SrSbO2Cl [No. 63] | rev-vdW-DF2 | crystallographic density D_x 4.90 g cm⁻³ | energy relative to competing phases -59 meV atom⁻¹